Computed values

Compound; Method; Remark; Calculated lower sheet's gap [eV]; Calculated upper sheet's gap [eV]
molybdenum disulfide/bismuth tellurochloride bilayer; HSE06 with r2SCAN's spin-orbit shift; -; 1.54; 2.07
carbon monofluoride/PtTeS bilayer; HSE06 with r2SCAN's spin-orbit shift; -; 1.23; 4.91
hafnium nitride iodide/indium monoselenide bilayer; HSE06 with r2SCAN's spin-orbit shift; -; 2.39; 1.37
hafnium disulfide/copper tungsten sulfide bilayer; HSE06 with r2SCAN's spin-orbit shift; -; 2.48; 2.01
PtTeSe on PtSSe; HSE06 with r2SCAN's spin-orbit shift; -; 2.11; 1.13
PtSTe on ZrS2; HSE06 with r2SCAN's spin-orbit shift; unreliable, as it has next to no gap; 1.98; 1.23
platinum diselenide/molybdenum ditelluride bilayer; HSE06 with r2SCAN's spin-orbit shift; -; 1.37; 1.74
hafnium triselenide/WSi2N4 bilayer; HSE06 with r2SCAN's spin-orbit shift; -; 2.73; 1.05
lanthanum oxybromide/BiBrTe bilayer; HSE06 with r2SCAN's spin-orbit shift; -; 1.41; 5.54
tungsten diselenide/MoSi2N4 bilayer; HSE06 with r2SCAN's spin-orbit shift; -; 2.40; 1.72
CdPSe3 on GaS; HSE06 with r2SCAN's spin-orbit shift; -; 3.30; 2.37
MgCl2 on HfSSe; HSE06 with r2SCAN's spin-orbit shift; -; 1.41; 7.44
PtTeSe/PtTeS bilayer; HSE06 with r2SCAN's spin-orbit shift; -; 1.23; 1.13
magnesium iodide/gallium germanium telluride bilayer; HSE06 with r2SCAN's spin-orbit shift; -; 1.58; 4.25
MoTeSe on PtSSe; HSE06 with r2SCAN's spin-orbit shift; -; 2.11; 1.59
In2Se3-oct/molybdenum trioxide bilayer; HSE06 with r2SCAN's spin-orbit shift; unreliable, as it has next to no gap; 3.04; 1.50
gallium selenide/SiH bilayer; HSE06 with r2SCAN's spin-orbit shift; -; 2.91; 2.98
platinum diselenide/Mo0.25W0.75S2 bilayer; HSE06 with r2SCAN's spin-orbit shift; -; 2.05; 1.74
tin disulfide/In2Se3-tet bilayer; HSE06 with r2SCAN's spin-orbit shift; -; 1.50; 2.46
tellurium dioxide/tin diselenide bilayer; HSE06 with r2SCAN's spin-orbit shift; -; 1.45; 3.67
MoTeSe/zirconium disulfide bilayer; HSE06 with r2SCAN's spin-orbit shift; -; 1.98; 1.59
PtTe2 on ZrSeS; HSE06 with r2SCAN's spin-orbit shift; unreliable, as it has next to no gap; 1.38; 0.646
molybdenum sulfide selenide/indium monoselenide bilayer; HSE06 with r2SCAN's spin-orbit shift; -; 2.39; 1.94
WS2 on Mo0.25W0.75Te2; HSE06 with r2SCAN's spin-orbit shift; -; 1.22; 2.04